With PW91, we obtain for Cd3S2Se (space group Cm) (-2.25% biaxial strain in the (100) plane) a hole conductivity effective mass (directional harmonic mean) of 0.280 m0.

Calculations on Ti2SiGeN4O2 (space group P1) (+1% biaxial strain in the (001) plane, other dimensions held) with r2SCAN+rVV10 yield a hole conductivity effective mass (directional harmonic mean) of 1.752 m0.

With GGA-PBE, we obtain for KHgBr3 (space group R3c) (remark: doubtful) a hole conductivity effective mass (directional harmonic mean) of 0.799 m0.

With DFT-LDA, we obtain for MgSn5O6 (space group P4mm) (+1.6% biaxial strain in the (001) plane) a hole conductivity effective mass (directional harmonic mean) of 1.556 m0, a strain energy of 4.505 meV atom⁻¹ and an average in-plane stress (σxx + σyy)/2 (tensile > 0) of 2.638 GPa.

Calculations on GaAl2N3 (space group Cm) (+0.5% biaxial strain in the (001) plane) with GGA-PBE yield a hole conductivity effective mass (directional harmonic mean) of 0.622 m0, a strain energy of 0.588 meV atom⁻¹ and an average in-plane stress (σxx + σyy)/2 (tensile > 0) of 1.817 GPa.

With GLLB-SC, we obtain for ordered Mg0.5Zn0.5Cl2 (space group P2/m) (remark: doubtful) a hole conductivity effective mass (directional harmonic mean) of 1.751 m0.

With GGA-PBEsol, we obtain for PbSb2O6-type strontium metaantimonate (space group P-31m) a hole conductivity effective mass (directional harmonic mean) of 3.594 m0.

With GGA-PBE, we obtain for Zn3O2S (space group Imm2) (at 6 GPa) (remark: doubtful) a hole conductivity effective mass (directional harmonic mean) of 0.342 m0.

Calculations on Sc2InN3 (space group P-3m1) (on the lattice of Sc2GaN3) with GGA-PBE yield a hole conductivity effective mass (directional harmonic mean) of 0.384 m0.

Calculations on ordered Al0.75In0.25P (space group P-43m) with PBE+D3 yield a hole conductivity effective mass (directional harmonic mean) of 0.351 m0.

Calculations on W3MoSe4Te4 (space group Pm) (+2.4% uniaxial strain along [100]) with DFT-LDA yield a hole conductivity effective mass (directional harmonic mean) of 1.124 m0.

With AM05, we obtain for Mg2SnGeO6 (space group R3) a hole conductivity effective mass (directional harmonic mean) of 2.048 m0.

With GGA-PBEsol, we obtain for ordered CdS0.5Se0.5 (space group P3m1) (+2.25% biaxial strain in the (11-20) plane, other dimensions held) a hole conductivity effective mass (directional harmonic mean) of 0.240 m0 and an average in-plane stress (σxx + σyy)/2 (tensile > 0) of 2.600 GPa.

With GGA-PBE, we obtain for TaNbN2 (space group C2) (-3.6% uniaxial strain along [100]) a hole conductivity effective mass (directional harmonic mean) of 0.762 m0, a strain energy of 29.30 meV atom⁻¹ and a tension-positive uniaxial stress of -24.13 GPa.

Calculations on AlB5P6 (space group Cm) (+1.6% uniaxial strain along [100]) with GGA-PBE yield a hole conductivity effective mass (directional harmonic mean) of 0.304 m0, a strain energy of 2.854 meV atom⁻¹ and a tension-positive uniaxial stress of 4.415 GPa.

With GGA-PBE, we obtain for ordered Hf0.5Zr0.5O2 (space group P21/c) a hole conductivity effective mass (directional harmonic mean) of 1.883 m0.

Calculations on Zn2SeTe (space group P3m1) with PBEsol+D3 yield a hole conductivity effective mass (directional harmonic mean) of 0.222 m0, a polycrystalline shear modulus in the Voigt-Reuss-Hill approximation of 25.28 GPa, a Hill-averaged Young's modulus of 66.66 GPa, an elastic tensor component C11 of 95.92 GPa and an elastic tensor component C12 of 46.53 GPa.

Calculations on Ga6AlYN8 (space group C2/m) with r²SCAN yield a hole conductivity effective mass (directional harmonic mean) of 0.439 m0.

Calculations on W2Mo2S5Se3 (space group Pm) with PBE+D3(BJ) yield a hole conductivity effective mass (directional harmonic mean) of 0.797 m0.

With r2SCAN+D3(BJ), we obtain for germanium(IV) bromide (GeBr4) (space group P-43m) (+3% biaxial strain in the (001) plane) (remark: doubtful) a hole conductivity effective mass (directional harmonic mean) of 2.475 m0.

With DFT-LDA, we obtain for Ti2ZrSr3O9 (space group P-3m1) (+1.5% uniaxial strain along [0001]) a hole conductivity effective mass (directional harmonic mean) of 1.151 m0, a strain energy of 1.886 meV atom⁻¹ and a tension-positive uniaxial stress of 3.446 GPa.

With GGA-PBE, we obtain for HfSi3C4 (space group P3m1) (at 15 GPa) a hole conductivity effective mass (directional harmonic mean) of 2.409 m0.

Calculations on Al3P2As (space group I-4m2) with r²SCAN yield a hole conductivity effective mass (directional harmonic mean) of 0.331 m0.

With GGA-PBE, we obtain for ordered Hf0.5Ti0.5O2 (space group Pmn21) a hole conductivity effective mass (directional harmonic mean) of 2.100 m0.

With GGA-PBE, we obtain for AlGa5As6 (space group Cm) (+1% biaxial strain in the (001) plane) (remark: doubtful: the gap is so narrow that the bands may be inverted) a hole conductivity effective mass (directional harmonic mean) of 0.052 m0.

Calculations on chalcopyrite AIS (-1% biaxial strain in the (110) plane) with r2SCAN+rVV10 yield a hole conductivity effective mass (directional harmonic mean) of 0.346 m0.

With PBE+D3(BJ), we obtain for ordered AlAs0.5Sb0.5 (space group P3m1) a hole conductivity effective mass (directional harmonic mean) of 0.236 m0.

Calculations on SbTaO4 (space group Cmmm) with GGA-PBEsol (remark: doubtful) yield a hole conductivity effective mass (directional harmonic mean) of 1.458 m0.

With r2SCAN+rVV10, we obtain for SnCdO2 (space group P4mm) a hole conductivity effective mass (directional harmonic mean) of 0.726 m0.

With RPBE, we obtain for ordered Sn0.25Ge0.75O2 (space group C2/m) a hole conductivity effective mass (directional harmonic mean) of 1.360 m0.

With r²SCAN, we obtain for MgGe2ZrO5 (space group P3m1) (+1.5% biaxial strain in the (0001) plane) a hole conductivity effective mass (directional harmonic mean) of 4.016 m0.

Calculations on a 2D form of GaIn3Se3S with r²SCAN (remark: doubtful) yield a hole conductivity effective mass (directional harmonic mean) of 3.420 m0.